First-principles data

| crystal | space group | case | theory | remark | result |
|---|---|---|---|---|---|
| Y₈Cl₇F | - | 2D form | PBE | doubtful | work function Φ 4.62 eV |
| (110)-oriented CaSrSbI surface | P4/mmm | 9.9 Å thick film | PBEsol | - | electron affinity 3.14 eV |